First-principles data

According to HSE06 on r2SCAN geometries, an O atom (bonded to 2 In and 2 Zn; 3.13 Å from the defect) at an O vacancy holding one H (charge -1; as H on metal; the missing O was bonded to 2 In, 1 Ga and 1 Zn; nearest metals Zn at 1.7 Å, Ga at 1.7 Å, In at 2.0 Å, In at 2.3 Å and Zn at 3.2 Å) in a-InGaZnO$_{4}$ cooled at a rate of 3 × 10¹² K/s (remark: such values missed their lab check; a learned potential made the glass; it may ionize in a larger cell; metals trap two of the electrons, and in HSE06 such forms are almost never as stable as charge +1) has a C_Q(¹⁷O) of -2.77 MHz.